crystal	space group	case	theory	remark	result
wurtzite AlN	P63mc	Ti on Al's site next to Zn on Al's site, charge -1, spin 1/2, about Cs symmetry, nucleus: Al with 4 N at 1.85 to 1.90 Å, 3.19 Å from the atom with the most spin, mean of 2 alike	r²SCAN on HSE06 geometries	the sign means little, as η is near 1	quadrupole coupling constant C_Q(²⁷Al) 2.22 MHz
alpha-Al2O3	R-3c	Ta on Al's site, charge 0, spin 1, about C3 symmetry, nucleus: Al with 6 O at 1.84 to 2.00 Å, 3.5 Å from the atom with the most spin, mean of 3 alike	hybrid DFT (HSE06)	-	quadrupole coupling constant C_Q(²⁷Al) -5.07 MHz; electric field gradient asymmetry parameter 0.39; atomic spin population (Voronoi partitioning) 0.004 electrons; PAW-sphere s spin population of the atom 0.002 electrons; p-projected spin magnetization within the atom's PAW sphere 0.002 electrons; atomic d spin population ρ_d (PAW sphere) 0.001 electrons